Computed values

scalar-relativistic MP2 predicts that an isolated pair of neutral H and Zr atoms (lowest electronic state found, spin-unrestricted) (remark: unlike r2SCAN's) has a difference between the numbers of majority- and minority-spin electrons at 1.4 Å of 1 and a difference between the numbers of majority- and minority-spin electrons at 1.5 Å of 1.

scalar-relativistic ωB97M-V predicts that a single gas-phase pair of neutral Ar and Cs atoms (for the lowest-energy unrestricted determinant found) (remark: unlike r2SCAN's) has a difference between the numbers of majority- and minority-spin electrons at 1.1 Å of 1.

scalar-relativistic r2SCAN gives a single gas-phase pair of neutral Cd and W atoms (for the lowest-energy unrestricted determinant found) a difference between the numbers of majority- and minority-spin electrons at 1 Å of 2, a difference between the numbers of majority- and minority-spin electrons at 1.1 Å of 4, a difference between the numbers of majority- and minority-spin electrons at 1.2 Å of 4, a difference between the numbers of majority- and minority-spin electrons at 1.3 Å of 4, a difference between the numbers of majority- and minority-spin electrons at 1.4 Å of 4 and a difference between the numbers of majority- and minority-spin electrons at 1.5 Å of 4.

scalar-relativistic r2SCAN predicts that an isolated pair of neutral Rb and Ru atoms (lowest electronic state found, spin-unrestricted) has a difference between the numbers of majority- and minority-spin electrons at 2.4 Å of 3 and a difference between the numbers of majority- and minority-spin electrons at 2.6 Å of 3.

scalar-relativistic PBE0 predicts that an isolated pair of neutral Nb and Cd atoms (lowest electronic state found, spin-unrestricted) (remark: unlike r2SCAN's) has a difference between the numbers of majority- and minority-spin electrons at 0.3 Å of 3, a difference between the numbers of majority- and minority-spin electrons at 0.8 Å of 3 and a difference between the numbers of majority- and minority-spin electrons at 0.9 Å of 5.

scalar-relativistic r2SCAN predicts that a single gas-phase pair of neutral Al and Si atoms (for the lowest-energy unrestricted determinant found) has a difference between the numbers of majority- and minority-spin electrons at 1.8 Å of 1, a difference between the numbers of majority- and minority-spin electrons at 2 Å of 3 and a difference between the numbers of majority- and minority-spin electrons at 2.2 Å of 3.

scalar-relativistic r2SCAN predicts that a single gas-phase pair of neutral Al and Tc atoms (for the lowest-energy unrestricted determinant found) has a difference between the numbers of majority- and minority-spin electrons at 0.5 Å of 0.00, a difference between the numbers of majority- and minority-spin electrons at 0.6 Å of 0.00, a difference between the numbers of majority- and minority-spin electrons at 0.9 Å of 0.00, a difference between the numbers of majority- and minority-spin electrons at 1 Å of 0.00, a difference between the numbers of majority- and minority-spin electrons at 1.1 Å of 0.00 and a difference between the numbers of majority- and minority-spin electrons at 1.2 Å of 2.

scalar-relativistic r2SCAN predicts that a single gas-phase pair of neutral O and Pd atoms (for the lowest-energy unrestricted determinant found) has a difference between the numbers of majority- and minority-spin electrons at 1.1 Å of 2, a difference between the numbers of majority- and minority-spin electrons at 1.2 Å of 2, a difference between the numbers of majority- and minority-spin electrons at 1.3 Å of 2, a difference between the numbers of majority- and minority-spin electrons at 1.4 Å of 2, a difference between the numbers of majority- and minority-spin electrons at 1.5 Å of 2 and a difference between the numbers of majority- and minority-spin electrons at 1.6 Å of 2.